formula	symmetry	system	functional	remark	result
amorphous oxide with a metal composition of In:Ga:Zn = 1:3:2	-	Zn atom (neighbours O at 1.99, 1.99, 1.99 and 2.01 Å; nearest metal Zn at 2.86 Å; 3.8 Å from the defect) at an O vacancy (charge +1; the missing O was bonded to 2 Ga and 1 Zn; nearest metals Ga at 1.6 Å, Ga at 1.9 Å, Zn at 2.1 Å, Zn at 3.8 Å and Ga at 3.8 Å)	HSE06 on r²SCAN geometries	a learned potential made the glass; this form is never the stable one in HSE06	s-orbital spin population in the atom's PAW sphere 0.004 electrons; n<sub>p</sub>↑ − n<sub>p</sub>↓ within the atomic PAW sphere 0.005 electrons; spin-up minus spin-down d occupation in the atom's PAW sphere 0.002 electrons
bare monoclinic HfO<sub>2</sub>(001) substrate	-	ordered monolayer of the amine C4H11N (R-NH2 → RNH2*, R = butyl)	optB88-vdW on rev-vdW-DF2 geometries	this kind of calculation missed its lab check; at one density or more, includes a rearrangement of the surface	grafting density σ with the lower energy per molecule (tested at 2.53 and 3.79) 2.53 molecules/nm²
pyridine adsorbed on bare Ni(111)	-	coverage 1.20 per nm², intact	rev-vdW-DF2	-	shortest bond from adsorbate N to surface Ni 1.95 Å
reaction in water of the HF<sub>2</sub>⁻ anion with the silicon nitride model compound Si(NH<sub>2</sub>)<sub>3</sub>-N(SiH<sub>3</sub>)<sub>2</sub> to break the Si–N bond	-	1 M etchant, 3 more waters treated explicitly, associative channel	ωB97M-V/C-PCM//B3LYP-D4	this method missed its lab check; probably overstates the barrier, as another protonated group would leave first; ωB97M-V's Si-N barriers are far below those from measured etch rates	effective activation Gibbs energy at 25 °C (maximum rise above the lowest preceding minimum, reactants included) 93.6 kJ/mol; decadic logarithm of the Eyring–Polanyi rate per bond in s⁻¹ at 25 °C with etchant at 1 mol dm⁻³ -3.6
gaseous MnI(CO)3	-	name: tricarbonyliodomanganese	PBE0-D3(BJ)//ωB97X-D3(BJ)	not checked against measurements; the double hybrid and the other functionals disagree; a ground state's spin is unsure	VIE 8.93 eV
a-InGaO (In:Ga = 2:1)	-	Ga atom (bonded to 6 O; 2.64 Å from the defect) at interstitial H (charge -1; as a hydroxyl; nearest metals Ga at 2.4 Å, In at 2.5 Å, Ga at 2.6 Å, In at 2.6 Å and In at 2.7 Å)	r2SCAN	such values missed their lab check; a learned potential made the glass; metals trap two of the electrons, and in HSE06 such forms are almost never as stable as charge +1	nuclear quadrupole coupling constant C_Q of ⁷¹Ga 11.7 MHz; asymmetry η<sub>Q</sub> of the quadrupole coupling tensor 0.76
rhodium monosilicide (RhSi)	P2<sub>1</sub>3, no. 198	isolated [100] nanowire with a diameter of 1.06 nm, made, 32 atoms per unit cell, composition Rh<sub>16</sub>Si<sub>16</sub>, T = 300 K, transport along the wire axis	RPBE on rescaled r²SCAN geometries	not checked against measurements	conductance in the ballistic limit 2.91 G₀; Sharvin conductance per unit area 0.251 ×10¹⁵ S/m²; conductance per unit cross section relative to bulk in the ballistic limit 2.46; σ/σ<sub>bulk</sub> (same constant τ) 1.89
zinc-blende InAs	F-43m	Zn on In's site, in the growth that favours it most, with chemical potentials relative to the elements of -0.2 eV for Zn and -0.52 eV for In	r²SCAN+rVV10 with HSE06 band edges	not checked against measurements	E<sub>f</sub>(q = -1, E<sub>F</sub> = E<sub>VBM</sub>) 0.60 eV; ΔH<sub>f</sub> (E<sub>F</sub> = E<sub>VBM</sub> + E<sub>g</sub>/2) 0.39 eV